First-principles data

SrZrO3 (Pnma) by r2SCAN+rVV10 → formation energy -3.66 eV per atom [experimental value: formation enthalpy -1767.3 kJ/mol (298 K)]
CdZn2O3 (#9), (0 1 0) facet by the study of adsorption in HSE06+D4 (starting from r2SCAN's structures) (remark: at this coverage) → H adsorption energy (HSE06+D4) -0.177 eV
Y5Sn4 (#62), (0 1 0) facet by r²SCAN → workfunction 4.63 eV
SrPdIn4 (Cmcm), neutral In vacancy by r²SCAN → change in net magnetic moment per vacancy 0.00 μ_B
Ge5As2Te8 (#5) by r2SCAN+rVV10 → net spin moment 0.00 μB per atom
ordered Sn0.25Ge0.75Te (#160), (10-14) facet by r2SCAN+rVV10 → E_surf 0.35 J/m2
Fe3Co4Ge (#123) by r²SCAN → B_0 200 GPa
BiCuTe2 (#156) by HSE06 → calculated smallest direct gap 1.04 eV, calculated band gap in the presence of spin-orbit coupling 0.00 eV